Compound & Case & Functional & Number of surviving N vacancies & Number of surviving O vacancies & Number of surviving Si vacancies & Number of displaced atoms remaining (interstitial, off-site or antisite) & Number of atoms that replaced another atom of the same element & Distance between the initial and final positions of the primary knock-on atom (PKA) [Å] \\
\hline
Si$_{2}$N$_{2}$O & Si PKA, sinoite-type lattice with c < b < a, bonded to 3 N, 1 O, 200-atom cell at 0 K, recoil direction about 3° from [100] and 59° from a bond to a neighbour, its line 1.5 Å off the N atom 0.9 Å ahead, one trajectory, recoil energy 51.4 eV & r2SCAN molecular dynamics & 0.00 & 0.00 & 1 & 2 & 1 & 5.4 \\